DFT results

With PBE0-D3(BJ), we obtain for gaseous PdCl2(PMe3)2 a d_Pd-Cl (central atom-ligand bond) of 2.303 Å, a d_Pd-P (central atom-ligand bond) of 2.304 Å, an IAO atomic charge at the Pd centre of 0.40 e and a Bader charge of the central Pd atom of 0.33 e.